DFT results

* RbScHgBr6 (P312, No. 149): HSE06+SOC calculated widest gap near the Fermi level 3.135 eV, calculated gap between filled and empty levels 3.135 eV